First-principles data

When B2Be2Ti [P-3m1] is calculated with r2SCAN meta-GGA, the formation energy is -0.1 eV atom⁻¹.